Crystal; Symmetry; Case; Method; Remark; Vacuum work function [eV]
monoclinic HfZrSe3Te; Pm; two-dimensional crystal, 1L; LDA; -; 5.1
tetragonal MnFe; P4/mmm; (101)-oriented surface, 5.9 Å slab; LDA; doubtful; 5.5
Fe3Ni2; C2/m; (110) surface, 3.7 Å film; GGA-PBEsol; -; 4.6
cubic LuReNiAl; F-43m; (110)-oriented surface, 8.9 Å slab; GGA-PBE; -; 3.2